Calculations on the point defect N_i in cubic diamond (carbon) (charge -1) with r2SCAN meta-GGA (remark: such values missed their lab check) yield a C 1s binding energy shift relative to defect-free bulk in the initial-state approximation (single atom 1.3 Å from the defect centre) of -5.13 eV, an average change in carbon 1s binding energy from its perfect-crystal value for 2 atoms 1.4 Å from the defect center (initial-state approximation) of -0.71 eV, a C 1s BE(defective) − BE(pristine), initial state only, 2-atom mean for the lower-valued of 2 kinds of site at 2.2 Å from the defect centre of -1.96 eV, an average initial-state C 1s core-level shift (CLS, binding-energy scale) from pristine bulk for 4 atoms in the shell 2.2 Å from the defect center, higher in value of the shell's 2 environments of -0.99 eV, an average change in carbon 1s binding energy from its perfect-crystal value for 2 atoms 2.4 Å from the defect center (initial-state approximation) of -0.72 eV and an average change in carbon 1s binding energy from its perfect-crystal value for 2 atoms 2.5 Å from the defect center (initial-state approximation) of -0.50 eV.
Calculations on Si on C's site in 4H-SiC (P63mc) (4H polytype, charge 0, on the C site with 4 Si at 1.89 Å) with r2SCAN meta-GGA (remark: such values missed their lab check) yield an average change in carbon 1s binding energy from its perfect-crystal value for 5 atoms 3.1 Å from the defect center (initial-state approximation) of 0.00 eV, an average change in carbon 1s binding energy from its perfect-crystal value for 5 atoms 3.2 Å from the defect center (initial-state approximation) of 0.01 eV and a C 1s binding energy shift relative to defect-free bulk in the initial-state approximation (single atom 5.0 Å from the defect centre) of 0.10 eV.